Calculated properties

Calculations on an isolated Pb adatom on Ta(110) with transition-state theory on RPBE with r2SCAN+rVV10's prefactor (remark: the same calculation in r2SCAN+rVV10 missed its lab check on barriers; only a scale, as the barrier is under 3 kT) yield an adatom hop rate per path along the easy diffusion direction at 250 °C of 5.8e+10 s⁻¹ and an adatom hop rate per path along the easy diffusion direction at 400 °C of 9.9e+10 s⁻¹. With r2SCAN-D4/SMD//B3LYP-D4, we obtain for aqueous Si-O hydrolysis of low-k OSG (cluster model Si(CH$_3$)$_3$-OH) (in neat water with 3 additional explicit waters, direct route without adduct formation) (remark: this method missed its lab check) a Gibbs free energy of the reactant complex relative to the separated reactants at 25 °C of 13.1 kJ/mol, a G(TS) − G(separated reactants) at 25 °C for forming Si-O, breaking Si-O and transferring 4 H of 144.3 kJ/mol and a ΔG of the product complex vs. separated reactants (25 °C) of 11.6 kJ/mol. With optB88-vdW//rev-vdW-DF2, we obtain for CH3 adsorbed on Rh(211) precovered with 1.7 hfac per nm² (1.78 nm² cell, hfac: hexafluoroacetylacetonate) (remark: the same calculation in rev-vdW-DF2 missed its lab check on clean surfaces; the layer has a lower arrangement that the search missed; the search may have missed a lower arrangement of the layer; the clean surface's cell may differ in width) an adsorption energy penalty vs. the clean surface (positive = weaker binding) of -0.08 eV. With r²SCAN, we obtain for an O atom (neighbours In at 2.16 Å (which has 5 O), In at 2.19 Å (5 O), In at 2.24 Å (5 O); 2.52 Å from the defect) at an O vacancy with one H 3.3 Å away (charge -1; as H on metal; the missing O was bonded to 3 In; the metals nearest to the vacant site are In at 1.4 Å, In at 1.9 Å, In at 2.3 Å, In at 3.1 Å and In at 3.8 Å) in amorphous In$_2$O$_3$ (remark: such values missed their lab check; a learned potential made the glass; metals trap two of the electrons, and in HSE06 such forms are almost never as stable as charge +1) a ¹⁷O quadrupole coupling C_Q (eQV_zz/h) of 4.33 MHz and a quadrupolar asymmetry parameter η$_Q$ of 0.60. Calculations on the first transition state in the aqueous cleavage of the Ge-Ge bond of GeH2(OH)-GeH3 (a cluster model of germanium) by OH⁻ with N(CH3)4⁺ (3 further explicit waters, etchant at 1 mol/L, its parts already together, associative path; at this point: Ge-O forms and H transfer) with B3LYP-D4/C-PCM yield a Ge–Ge distance to the leaving group of 2.430 Å, a magnitude of the unstable-mode frequency of 884 1/cm, a forming Ge–O bond distance of 2.642 Å and an angle between the forming bond and the leaving-group bond of 79 degrees. Calculations on monoclinic Co$_2$PdTa$_4$Se$_{12}$ (C2/m) (relaxed using the r2SCAN functional, b the shortest axis and c the longest) with HSE06 + Boltzmann transport with a constant mean free path (remark: not checked against measurements; without dispersion, so weakly bound layers or chains may lie too far apart; its Fermi surface is small, so slight doping could change this greatly; this method found a gap on its coarse mesh, which may be false) yield a three-axis average of the transverse orbital MR at a field-mean free path product of 100 T nm of 6.3 %, a three-axis average of the transverse orbital MR at a field-mean free path product of 1000 T nm of 200 %, an orbital Δρ$_∥$/ρ$_0$ averaged over three axes at Bℓ = 100 T·nm of 2.1 % and an orbital Δρ$_∥$/ρ$_0$ averaged over three axes at Bℓ = 1000 T·nm of 38 %. Calculations on diffusion of the interstitial B along the (112)[1-10] symmetric tilt grain boundary in C11b MoSi2 with r²SCAN (remark: not checked against measurements; a path might leave an antisite behind) yield a migration barrier E$_m$, [1$\bar{1}$0] direction of 2.51 eV, a migration barrier E$_m$, [11$\bar{1}$] direction of 1.70 eV, a lowest-direction migration energy relative to bulk of -0.45 eV and a migration barrier in the easiest direction minus the bulk's, plus the segregation energy of -1.79 eV. Calculations on a C atom (bonded to 3 H and N; one of 8 alike) of intact adsorbed Ti(NMe2)4 on InGaZnO$_4$ (amorphous, 6.9 surface OH per nm²) (surface concentration Γ = 0.86 nm⁻²) with HSE06 ΔSCF on r2SCAN+rVV10 geometries (remark: not checked against measurements; one small patch, and a learned potential made the glass; the surface is metastable, as it has a lower form) yield a C 1s core-level shift referenced to C with 3 H neighbours and one N neighbour in Ti(NMe2)4 vapour, averaged over 8 such atoms of -0.37 eV. With B3LYP-D4/C-PCM, we obtain for the transition state in the aqueous oxidation of the Si-H bond of SiH(GeH3)2-H (a cluster model of SiGe) by peracetic acid with HF (3 further explicit waters, etchant at 1 mol/L, its parts already together, one-step oxidation; at this point: Si-O forms, H-O forms, Si-H breaks, O-O breaks and 4 H transfers) a Si–H_LG distance (LG: leaving group) of 1.558 Å, a magnitude of the unstable-mode frequency of 596 1/cm, a forming Si–O bond distance of 1.811 Å and an angle between the forming bond and the leaving-group bond of 62 degrees. With r²SCAN, we obtain for BAs (F-43m) with Mg on 1.56% of the B sites (5.7×10²⁰ cm⁻³) (periodic array of neutral dopants, at the undoped r2SCAN lattice, no spin-orbit coupling) (remark: the same calculation in HSE06 missed its lab check) a theoretical band-gap change ΔE$_g$ for jellium hole doping of the pure host to the same carrier concentration of 0.009 eV, a m*$_h$,opt of the undoped host at matched carrier density with jellium compensation of 0.327 m0 and an unscreened plasma frequency ħω_p (undoped host, same hole density, compensating jellium) of 1.55 eV. With DD-RSH-CAM, we obtain for Pd on Cd's site in zinc-blende CdTe (F-43m) a highest thermodynamically stable charge state of 1 e. Calculations on diffusion of interstitial Be in hexagonal molybdenum phosphide (MoP) (P$\bar{6}$m2) with r²SCAN (remark: not checked against measurements) yield an activation energy for migration in the [001] direction of 2.08 eV, an upper bound on the migration barrier for three-dimensional diffusion of 3.50 eV and a highest saddle-point energy along the Be diffusion path relative to bulk Be of 3.33 eV. With ωB97X-D3(BJ), we obtain for the transition state of the gas-phase oxygen transfer Rh(C2H4)2(acac) + N2O → RhO(C2H4)2(acac) + N2 (triplet path; acac: acetylacetonate) a length of the N-O bond being cleaved of 1.52 Å, a MBO of the breaking N–O bond of 0.71, a forming Rh–O bond length of 2.14 Å and a Mayer bond order between the bond-forming Rh and O atoms of 0.68. Calculations on a surface C atom (bonded to 3 H, and to F of the adsorbate; 3.1 Å above the adsorbate-free surface's top heavy atom) beside reacted XeF2 (split into Xe (with no bond to the surface), CH3F (with CH3 from the slab, with no bond to the surface) and F (on Si)) on Si(111), with one CH3 on each top Si atom (coverage 0.87 per nm²) with r2SCAN on r2SCAN+rVV10 geometries (remark: other products may be lower) yield an initial-state Bader charge of C (no core hole) of 0.50 e. With r2SCAN+rVV10//rev-vdW-DF2, we obtain for the reaction WO2Cl2* + Si(CH3)3* → WO2Cl* + SiCl(CH3)3* on W(110) (remark: the same calculation in rev-vdW-DF2 missed its lab check; a pose with a barely broken bond is lower; an earlier saddle may be higher) an E$_{TS}$ − E$_{IS}$, with the reactants adsorbed separately as the initial state of 1.95 eV. With harmonic transition-state theory on optB88-vdW//rev-vdW-DF2, we obtain for the reaction AlCl3* → AlCl2* + Cl* on Co(0001) (remark: the same calculation in rev-vdW-DF2 missed its lab check on barriers; it probably has a faster way to split; an earlier saddle may be higher; a reactant or product has no intact minimum) a log10(k$_{rev}$/s⁻¹) at 300 °C, per site at unit coverages of 11.0. Calculations on an O atom (bonded to 2 In and 2 Zn; 2.67 Å from the defect) at interstitial H (charge +1; as a hydroxyl; nearest metals Zn at 2.4 Å, Zn at 2.4 Å, In at 2.5 Å, In at 2.6 Å and In at 2.7 Å) in amorphous In-Ga-Zn-O (In:Ga:Zn = 2:1:3) with r²SCAN (remark: such values missed their lab check; a learned potential made the glass) yield a ¹⁷O quadrupole coupling C_Q (eQV_zz/h) of 2.26 MHz and a quadrupolar asymmetry parameter η$_Q$ of 0.19. With HSE06 ΔSCF on r2SCAN geometries, we obtain for a random atom in amorphous In-Ga-Zn-O (In:Ga:Zn = 1:4:1) (no defects) (remark: not checked against measurements; a learned potential made the glass) an avg. ΔBE(O 1s) (3 sites bonded to 1 In + 2 Ga + 1 Zn, vs. mean O BE of the defect-free film) of 0.30 eV, an avg. ΔBE(O 1s) (4 sites bonded to 1 In + 1 Ga + 1 Zn, vs. mean O BE of the defect-free film) of -0.54 eV, a mean shift in Zn 2p core-electron binding energy (ΔCEBE) across 16 sites, measured from the zinc average in the defect-free film of -0.04 eV, a Zn 2p binding energy minus its mean over Zn atoms in the defect-free film, lowest of 16 sites of -0.62 eV, a highest Zn 2p core-level shift among 16 sites, relative to the mean Zn 2p binding energy of the defect-free film of 0.66 eV and a 1σ of the Zn 2p CLS (N = 16 sites) of 0.34 eV. With HSE06 ΔSCF on r2SCAN+rVV10 geometries, we obtain for a C atom (in C9H17N2Zr; bonded to H, 2 C and Zr; one of 5 alike) of reacted ZrCp(NMe2)3 (split into C9H17N2Zr (on Al and N) and C2H6N (on Al)) on clean AlN(10$\bar{1}$0) surface (surface concentration Γ = 0.59 nm⁻²) (remark: not checked against measurements; other products may be lower) a ΔE$_B$(C 1s) relative to C(H, 2 C, Zr) in gaseous ZrCp(NMe2)3 of 0.31 eV. With r²SCAN, we obtain for F bound to a monovacancy in cubic gold (Au) (Fm$\bar{3}$m) (relative to the vacancy-free host, F adjacent to 12 Au, HF as F source and H$_2$ as by-product) (remark: not checked against measurements; it has a very soft mode at the vacancy, so its vibrations are rough) a ZPE-corrected solution energy of 1.59 eV. Calculations on the reaction O-H* + SiMe(OMe)3 + MeNH2 → O-SiMe(OMe)2* + MeOH + MeNH2 (first ligand exchange) on α-cristobalite SiO$_2$(101) with a single-silanol density of 4.9 nm⁻² (calculated in a cell of 1.63 square nanometers) with rev-vdW-DF2//r2SCAN+rVV10 (remark: r2SCAN+rVV10 missed its lab check on barriers) yield a ΔE‡, largest minimum-to-saddle rise of 0.64 eV, an energy of the transition state with respect to the infinitely separated reactants of -1.15 eV, a reverse activation energy (largest rise from a minimum to a saddle point) of 0.44 eV and an overall energy barrier including desorption (largest rise from any state to a subsequent one) of 1.24 eV. Calculations on cubic ruthenium (Ru) (Fm$\bar{3}$m) (fully relaxed (111)[$\bar{1}$$\bar{1}$2] shear deformation) with r²SCAN (remark: past the first instability in r2SCAN) yield a minimum phonon frequency over q-points commensurate with a small supercell at a shear strain of 10.5% (excluding acoustic modes at Γ, imaginary given as negative) of -0.39 THz, a minimum phonon frequency over q-points commensurate with a small supercell at a shear strain of 14% (excluding acoustic modes at Γ, imaginary given as negative) of -2.48 THz and a minimum phonon frequency over q-points commensurate with a small supercell at a shear strain of 24.5% (excluding acoustic modes at Γ, imaginary given as negative) of -4.91 THz. With PBEsol on HSE06 geometries, we obtain for an Au substitutional on Ga (AuGa) in gallium nitride (GaN) (charge -1, spin 1/2, about C3v symmetry, nucleus: Au with 4 N at 2.15 to 2.22 Å, part of the defect and with the most spin) an integrated spin magnetization in the atom's Voronoi volume of 0.370 electrons. With r2SCAN molecular dynamics, we obtain for the recoil ejection of F from the surface of ZrO$_2$($\bar{1}$11) (monoclinic, fluorinated, 18.0 F/nm²) (primary knock-on atom F in the topmost position, 1 F–Zr bond to the slab, directed along the normal toward vacuum, 1.33 nm² cell, 0 K) (remark: not checked against measurements; from the kinematics of one elastic head-on hit from behind, so not a sputtering threshold) a kinematic minimum of the He ion energy for producing the threshold recoil of 12.3 eV, a kinematic minimum of the Ne ion energy for producing the threshold recoil of 7.09 eV, a kinematic minimum of the Ar ion energy for producing the threshold recoil of 8.10 eV, a kinematic minimum of the Kr ion energy for producing the threshold recoil of 11.7 eV, a kinematic minimum of the Xe ion energy for producing the threshold recoil of 16.0 eV and an electron energy at which the maximum energy transfer T$_{max}$ equals the threshold recoil energy of 58.0 keV.